formula & case & theory & remark & result \\
\hline
Si-Br hydrolysis (aq., H$_{3}$PO$_{4}$-assisted, Si(SiH$_{3}$)$_{3}$-Br cluster for post-halogen-etch Si) & 3 further explicit waters, etchant at 1 mol/L, associative path & ωB97M-V/C-PCM//B3LYP-D4 & this method missed its lab check; another of the molecules may react from a side branch more easily; rough, as its top isn't a saddle & Gibbs energy of activation at 25 °C taken as the largest increase from the reactants or any preceding minimum 34.8 kJ mol⁻¹; log10 of the pseudo-first-order Eyring rate constant per bond in s⁻¹ at 25 °C and 1 mol/L etchant 6.7 \\
Al(OH)F(H$_{2}$O)–NHAl(OH)$_{2}$(H$_{2}$O) + H$_{3}$O⁺(aq) (Al–N acid hydrolysis, AlN cluster model) & 3 further explicit waters, etchant at 1 mol/L, hydrolysis & LC-ωPBE-D3(BJ)/SMD//B3LYP-D4 & this method missed its lab check; the metal has fewer neighbors than in many solids, so may react far more easily than its film; the metal may hold too few waters; ωB97M-V's barriers on metals are below measured ones; forms with a further bridge, which can be much lower, were left out & Gibbs energy of activation at 25 °C taken as the largest increase from the reactants or any preceding minimum 74.5 kJ mol⁻¹; log10 of the pseudo-first-order Eyring rate constant per bond in s⁻¹ at 25 °C and 1 mol/L etchant -0.3 \\
HF$_{2}$⁻ attack on a Hf(OH)$_{3}$-OHf(OH)$_{3}$ cluster representing HfO$_{2}$ with Hf–O bond rupture in aqueous medium & 4 further explicit waters, etchant at 1 mol/L, a path on which the metal first binds the new group & r2SCAN-D4/SMD//B3LYP-D4 & this method missed its lab check; the metal has fewer neighbors than in many solids, so may react far more easily than its film; the metal may hold too few waters; ωB97M-V's barriers on metals are below measured ones; forms with a further bridge, which can be much lower, were left out & Gibbs energy of activation at 25 °C taken as the largest increase from the reactants or any preceding minimum 49.9 kJ mol⁻¹; log10 of the pseudo-first-order Eyring rate constant per bond in s⁻¹ at 25 °C and 1 mol/L etchant 4.1 \\
aqueous cleavage of the Si-H bond of SiH2(NH2)-H (a cluster model of hydrogen-rich nitride or polysilazane) by water & 3 further explicit waters, in pure water, associative path & LC-ωPBE-D3(BJ)/SMD//B3LYP-D4 & this method missed its lab check; probably overstates the barrier, as another protonated group would leave first & Gibbs energy of activation at 25 °C taken as the largest increase from the reactants or any preceding minimum 99.8 kJ mol⁻¹; log₁₀(k$_{TST}$/s⁻¹) per bond (pure H₂O, 25 °C) -4.7 \\
the aqueous cleavage of the Si-N bond of Si(NHSiH3)(NH2)2-NH2 (a cluster model of silicon nitride) by HF2⁻ with NH4⁺ & 3 further explicit waters, etchant at 1 mol/L, its parts already together, an alternative to the lowest path found, associative path & r2SCAN-D4/SMD//B3LYP-D4 & this method missed its lab check; ωB97M-V's Si-N barriers are far below those from measured etch rates & Gibbs energy of activation at 25 °C taken as the largest increase from the reactants or any preceding minimum 29.6 kJ mol⁻¹ \\
Si–N bond cleavage by F⁻ in the silicon nitride cluster model Si(OH)$_{3}$-NHSiH$_{3}$ in aqueous solution & 6 further explicit waters, etchant at 1 mol/L, associative path & r2SCAN-D4/SMD//B3LYP-D4 & this method missed its lab check; ωB97M-V's Si-N barriers are far below those from measured etch rates & Gibbs energy of activation at 25 °C taken as the largest increase from the reactants or any preceding minimum 36.7 kJ mol⁻¹; log10 of the pseudo-first-order Eyring rate constant per bond in s⁻¹ at 25 °C and 1 mol/L etchant 6.4 \\
HF$_{2}$⁻-induced splitting of the Si–N bond of the water-solvated silicon nitride cluster Si(OH)$_{3}$-NHSiH$_{3}$ & 2 further explicit waters, etchant at 1 mol/L, an alternative to the lowest path found, associative path & r2SCAN-D4/SMD//B3LYP-D4 & this method missed its lab check; ωB97M-V's Si-N barriers are far below those from measured etch rates & Gibbs energy of activation at 25 °C taken as the largest increase from the reactants or any preceding minimum 52.5 kJ mol⁻¹ \\
aqueous oxidation of the Si-Si bond of Si(OH)-Si at a corner of a ten-atom cage cut from silicon and capped with H, as on a (111) face (a cluster model of silicon) by H2SO5 & 3 further explicit waters, etchant at 1 mol/L, its parts already together, multistep oxidation & r2SCAN-D4/SMD//B3LYP-D4 & this method missed its lab check & Gibbs energy of activation at 25 °C taken as the largest increase from the reactants or any preceding minimum 72.2 kJ mol⁻¹; base-10 logarithm of the per-bond Eyring rate in s⁻¹ at 25 °C and a pre-associated etchant concentration of 1 mol L⁻¹ 0.1 \\
HF$_{2}$⁻ attack on a SiF$_{3}$-OSi(OH)$_{3}$ cluster representing SiO$_{2}$ with Si–O bond rupture in aqueous medium & 2 further explicit waters, etchant at 1 mol/L, associative path & PBE0-D3(BJ)/SMD//B3LYP-D4 & this method missed its lab check & Gibbs energy of activation at 25 °C taken as the largest increase from the reactants or any preceding minimum 34.4 kJ mol⁻¹; log10 of the pseudo-first-order Eyring rate constant per bond in s⁻¹ at 25 °C and 1 mol/L etchant 6.8 \\
Si-Si bond of SiH(OH)-Si on an edge of an H-terminated ten-atom silicon cluster (a (100) surface model), oxidized by peroxyacetic acid in the presence of HF in water & 3 further explicit waters, etchant at 1 mol/L, its parts already together, multistep oxidation & r2SCAN-D4/SMD//B3LYP-D4 & this method missed its lab check & Gibbs energy of activation at 25 °C taken as the largest increase from the reactants or any preceding minimum 60.4 kJ mol⁻¹; base-10 logarithm of the per-bond Eyring rate in s⁻¹ at 25 °C and a pre-associated etchant concentration of 1 mol L⁻¹ 2.2 \\
wet-etch step in which aqueous F⁻ breaks the W-O bond of the WO$_{3}$ cluster model WO$_{2}$(OH)-OWO$_{2}$OH & 4 further explicit waters, etchant at 1 mol/L, a path on which the metal first binds the new group & r2SCAN-D4/SMD//B3LYP-D4 & this method missed its lab check; the metal has fewer neighbors than in many solids, so may react far more easily than its film; the metal may hold too few waters; ωB97M-V's barriers on metals are below measured ones; forms with a further bridge, which can be much lower, were left out & Gibbs energy of activation at 25 °C taken as the largest increase from the reactants or any preceding minimum 39.6 kJ mol⁻¹; log10 of the pseudo-first-order Eyring rate constant per bond in s⁻¹ at 25 °C and 1 mol/L etchant 5.9 \\
the aqueous cleavage of the Si-C bond of Si(OH)3-CF3 (a cluster model of a low-k film, as made or after a plasma) by acid hydrolysis with H3O⁺ & 3 further explicit waters, etchant at 1 mol/L, associative path & LC-ωPBE-D3(BJ)/SMD//B3LYP-D4 & this method missed its lab check; probably too high, as the hydronium must stay beside the bond & Gibbs energy of activation at 25 °C taken as the largest increase from the reactants or any preceding minimum 160.3 kJ mol⁻¹; log10 of the pseudo-first-order Eyring rate constant per bond in s⁻¹ at 25 °C and 1 mol/L etchant -15.3 \\
oxidation of the Si–H bond in SiH$_{3}$-H by ClO⁻ in water & 3 further explicit waters, etchant at 1 mol/L, an alternative to the lowest path found, one-step oxidation & ωB97M-V/SMD//B3LYP-D4 & this method missed its lab check; only the oxidant's O transfer was searched, and its Cl transfer may be much faster & Gibbs energy of activation at 25 °C taken as the largest increase from the reactants or any preceding minimum 98.3 kJ mol⁻¹ \\
aqueous Si–N hydrolysis (cluster: SiF$_{3}$-N(CH$_{3}$)SiH$_{3}$, model for: SiCN, reagent: H2O, assisting species: H$_{3}$PO$_{4}$) & 3 further explicit waters, etchant at 1 mol/L, associative path & LC-ωPBE-D3(BJ)/SMD//B3LYP-D4 & this method missed its lab check; ωB97M-V's Si-N barriers are far below those from measured etch rates & Gibbs energy of activation at 25 °C taken as the largest increase from the reactants or any preceding minimum 54.2 kJ mol⁻¹; log10 of the pseudo-first-order Eyring rate constant per bond in s⁻¹ at 25 °C and 1 mol/L etchant 3.3 \\
oxidation of the Si–Ge bond in the SiGe cluster model SiH$_{3}$-GeH$_{3}$ by ClO⁻ in water & 3 further explicit waters, etchant at 1 mol/L, an alternative to the lowest path found, multistep oxidation & DLPNO-CCSD(T)/CBS//B3LYP-D4 plus ωB97M-V/SMD solvation & this method missed its lab check; the vibrations don't confirm a saddle; only the oxidant's O transfer was searched, and its Cl transfer may be much faster; ωB97M-V's barriers for Ge and SiGe are far above those from measured etch rates & Gibbs energy of activation at 25 °C taken as the largest increase from the reactants or any preceding minimum 60.9 kJ mol⁻¹ \\
aqueous Si–Ge hydrolysis (cluster: SiH(OH)$_{2}$-GeH$_{3}$, model for: SiGe, reagent: H2O, assisting species: H$_{3}$PO$_{4}$) & 3 further explicit waters, etchant at 1 mol/L, an alternative to the lowest path found, associative path & r2SCAN-D4/SMD//B3LYP-D4 & this method missed its lab check; ωB97M-V's barriers for Ge and SiGe are far above those from measured etch rates & Gibbs energy of activation at 25 °C taken as the largest increase from the reactants or any preceding minimum 78.6 kJ mol⁻¹ \\